Crystal; System; Method; Remark; Result
amorphous In-Ga oxide (In:Ga = 1:2); "O atom (bonded to 2 In and 1 Ga; 2.42 Å from the defect) at interstitial H (charge -1; as a hydroxyl; nearest metals Ga at 2.4 Å, Ga at 2.6 Å, In at 2.7 Å, Ga at 2.9 Å and In at 2.9 Å)"; r²SCAN; "not checked against measurements; a learned potential made the glass; metals trap two of the electrons, and in HSE06 such forms are almost never as stable as charge +1; includes a lasting rearrangement of the glass; without the cell's charged background, about 0.2 eV higher per unit of positive charge; with the core hole its sign may differ"; "O 1s binding energy shift in the initial-state approximation, relative to the O mean in the pristine film -0.33 eV; ΔEB(O 1s, initial state) with respect to the same site in the defect-free cell 0.38 eV"
gas-phase ligand exchange between PtF6 and BCl3 to form PtClF5 and BCl2F; -; ωB97M-V//ωB97X-D3(BJ); "not checked against measurements; strong spin-orbit coupling is left out"; "ΔH of reaction at 298 K -140.5 kJ/mol; molar Gibbs energy change on reaction at 100 °C and a pressure of 1 bar -150.2 kJ/mol; molar Gibbs energy change on reaction at 200 °C and a pressure of 1 bar -152.8 kJ/mol; molar Gibbs energy change on reaction at 300 °C and a pressure of 1 bar -155.3 kJ/mol; molar Gibbs energy change on reaction at 400 °C and a pressure of 1 bar -157.9 kJ/mol"
mono-Cl-terminated Si(100)-(2×1) (one Cl bonded to each dimer atom); "etch step (*Ge)SiCl3 + *Si-Cl → *Ge-*Si + SiCl4(g), where the two that stay were already bonded before the step (SiCl4 leaving, with a neighbour's Cl; once the site has reacted with 2 Cl2; Ge in place of two of the site's Si neighbours), 1.18 nm² slab cell"; RPBE//r²SCAN+rVV10; "r2SCAN+rVV10 missed its lab check on desorption; includes the strain of a crowded layer"; ΔE_rxn (to separated products) -2.92 eV
B atom inserted into amorphous Hf41Si11N48; geometry-optimized from the largest cavities, site average; RPBE on r²SCAN geometries; "not checked against measurements; a learned potential made the glass"; E_sol (ref. bulk B) 0.57 eV